AgMn3F10 in C2/m by DFT-PBE → volume 14.4 Å³/atom
tetragonal PaCAs in P4/nmm by DFT-r2SCAN → volume 17.0 Å³/atom
monoclinic Cs₃KO₄ in Pm by DFT-r2SCAN → volume 25.5 Å³/atom
hexagonal Cd₃K₂RbSb₃ in P-6m2 by HSEsol → volume 34.6 Å³/atom
triclinic (CHNCl₂)(Cl₂) in P-1 by r2SCAN+D4 → volume 20.5 Å³/atom
HB3O5 in Cmc21 by DFT-PBE → volume 7.2 Å³/atom
hexagonal BeCo₃TaB in P6/mmm by DFT-r2SCAN → volume 10.1 Å³/atom
trigonal Te₄Se₅ in P3m1 by r2SCAN+rVV10 → volume 28.4 Å³/atom
RbNaTiO3 in C2/c by DFT-r2SCAN → volume 14.9 Å³/atom
cubic VTlCl₃ in Pm-3m by DFT-HSE06 → volume 24.9 Å³/atom
tetragonal Bi₃Ca₄Cs in P4/mmm by DFT-PBE → volume 44.3 Å³/atom
orthorhombic InAuSe₂ in Pccm by r2SCAN+rVV10 → volume 26.8 Å³/atom